DFT results

formula; symmetry; case; method; remark; result; experiment
NbHfAl; Imma, No. 74; -; PBEsol+DMFT; -; calculated band gap 0.00 eV; -
BaZnSn; P63/mmc; -; PBEsol; -; "density of states within about 0.2 eV of the Fermi level 0.284 states/eV per atom; Drude plasma energy (mean over directions) 1.878 eV; Drude plasma energy (in the basal plane) 2.171 eV; Drude plasma energy (along c) 1.078 eV; resistivity times mean free path, ρλ (mean over directions) 67.12 10⁻¹⁶ Ω m²; resistivity times mean free path, ρλ (in the basal plane) 53.52 10⁻¹⁶ Ω m²"; -
LiTlCl2; Cmcm, No. 63; +3% biaxial (010) strain at constant perpendicular cell length; r²SCAN; without LO-TO splitting; highest zone-center phonon 343 cm⁻¹; -
PtRhCu2; Cmmm, No. 65; constrained to the PtAgCu2 lattice; optB86b-vdW; -; "density of states within about 0.2 eV of the Fermi level 1.581 states/eV per atom; mean Fermi velocity 2.490 10⁵ m/s; largest spin moment on one atom 0.000 μB"; -
tantalum phosphide; I41md, No. 109; -3.6% [001] uniaxial strain; LDA; -; "energy relative to the unstrained cell 16.04 meV/atom; uniaxial stress, positive in tension -9.303 GPa"; -
calcium pyrovanadate; C2/m, No. 12; -; PBEsol; doubtful; hole mass (harmonic mean over directions) 3.858 m_e; -
LiCd2GaS4; I-42m, No. 121; -; r²SCAN; -; calculated band gap 2.50 eV; -
TiV2Mo; Fm-3m, No. 225; -; PET-OMat-S (machine-learned potential); -; "shear modulus (Hill average) 14.44 GPa; Young's modulus (Hill average) 42.07 GPa; elastic constant C11 216.0 GPa; elastic constant C12 136.5 GPa; elastic constant C44 6.15 GPa; Poisson's ratio (Hill average) 0.457"; -
PbCdZn6Se8; P-42m, No. 111; -; PET-OMat-S (machine-learned potential); -; lowest optical phonon at the zone centre (negative if imaginary) 30.58 cm⁻¹; -
Cd3STe2; Cmc21, No. 36; constrained to the Hg3STe2 lattice; r²SCAN; -; calculated band gap 1.25 eV; -
Na2PbHgCl6; R3, No. 146; -0.75% [1-100] uniaxial strain; MACE-MPA-0 (machine-learned potential); -; "energy relative to the unstrained cell 0.092 meV/atom; uniaxial stress, positive in tension -0.142 GPa"; -
Al2In2PAsSb2; Cm, No. 8; -; HSE06; -; calculated band gap 0.42 eV; -
MgPd2Zn3; P6/mmm, No. 191; -; PET-OMat-S (machine-learned potential); -; bulk modulus 93 GPa; -
ZnGaSnSb3; Imm2, No. 44; -; r2SCAN+SOC; -; calculated band gap 0.00 eV; -
Mg3Zn5S5Se3; P3m1, No. 156; -; PBEsol; -; elastic Debye temperature 305.1 K; -
cobalt distannide; Fm-3m, No. 225; -; SCAN+rVV10; -; "density of states within about 0.2 eV of the Fermi level 0.546 states/eV per atom; mean Fermi velocity 5.991 10⁵ m/s"; -
Y2N; R-3m, No. 166; -; PBEsol; -; lowest optical phonon at the zone centre (negative if imaginary) 138.9 cm⁻¹; -
InAl3As4; P-43m, No. 215; -; r²SCAN; -; calculated band gap 1.87 eV; -
cesium hexachloroniobate(V); R-3, No. 148; at 6 GPa; HSE06; -; volume 23.9 Å³ per atom; -
B4 zinc oxide; -; ε_biax = -3% in the (10-10) plane; HSE06; -; calculated band gap 2.52 eV; unstrained ZnO (P63mc): band gap 3.37 eV (300 K)
YCd2PO6; R-3, No. 148; -; PBEsol; -; "transverse speed of sound in a polycrystal 3.510 km/s; elastic Debye temperature 523.6 K"; -
CaNiBN; P4/nmm, No. 129; -; PET-OMAD-S (machine-learned potential); without LO-TO splitting; highest zone-center phonon 1266 cm⁻¹; -
As2Te5; C2/m, No. 12; -; rVV10; -; formation energy 0.05 eV per atom; -
YAu2Zn3; P6/mmm, No. 191; -; PBEsol; -; "density of states within about 0.2 eV of the Fermi level 0.410 states/eV per atom; shear modulus (Hill average) 48.66 GPa; Young's modulus (Hill average) 128.1 GPa; elastic constant C11 177.8 GPa; elastic constant C12 83.48 GPa; elastic constant C13 77.14 GPa"; -